Calculated properties

compound, symmetry, case, method, remark, result
Ta₄IrCo, #124, "neutral V(Co), supercell size: 24 atoms", HISS, -, N(E) within ~0.4 eV of E_F 0.692 states/eV per atom
Ca₂Ir₂Al₃, #12, -, optB88-vdW, -, N(E) within ~0.4 eV of E_F 0.472 states/eV per atom
U3Au3Sn4, I-43d, -, DFT (PBEsol), not the ground state, N(E) within ~0.4 eV of E_F 2.177 states/eV per atom; spin polarization P close to the Fermi level 76.65 %; largest atomic spin magnetic moment 1.712 μB
Au₃Bi₅Sb, #157, "neutral V(Bi) (12-fold site), supercell size: 27 atoms", HSE06 hybrid DFT, -, N(E) within ~0.4 eV of E_F 0.416 states/eV per atom
HfZrNb₂N₄, #187, -, r2SCAN meta-GGA, -, N(E) within ~0.4 eV of E_F 0.364 states/eV per atom
CsScUSe₅, #63, -, HSE06 hybrid DFT, -, N(E) within ~0.4 eV of E_F 0.000 states/eV per atom; largest atomic spin magnetic moment 1.937 μB
La₂Rh₃Ge, #166, "As(Ge), substitution level 1/4", HSE12, -, N(E) within ~0.4 eV of E_F 0.358 states/eV per atom
D019 Mg₃Y, #194, "neutral V(Mg), supercell size: 24 atoms", DFT-LDA, -, N(E) within ~0.4 eV of E_F 0.771 states/eV per atom
Ti₆NbBi, #38, "Sb(Bi), substitution level 1/4", r2SCAN+SOC, -, N(E) within ~0.4 eV of E_F 1.132 states/eV per atom
cubic dititanium carbide, -, "Y(Ti), substitution level 1/32", DFT-LDA, -, N(E) within ~0.4 eV of E_F 0.564 states/eV per atom
Hf₂WCr₃, #166, "neutral V(Cr), supercell size: 24 atoms", DFT (PBEsol), -, N(E) within ~0.4 eV of E_F 0.925 states/eV per atom
B2 PdCu, Pm-3m, "Sb substituting for Pd, 1 in 16", r2SCAN meta-GGA, doubtful, N(E) within ~0.4 eV of E_F 0.469 states/eV per atom